Calculated properties

Formula & Case & Functional & Remark & Initial-state Ga 1s binding-energy shift (relative to its element's mean in the defect-free film) [eV] \\
\hline
low-density amorphous InGaZnO4 (4.75 g/cm³) & Ga atom (neighbours O at 1.81, 1.82, 1.85 and 1.91 Å; nearest metal Ga at 3.10 Å), defect-free, quenched sample 6 & r²SCAN & not checked against measurements; a learned potential made the glass & -0.48 \\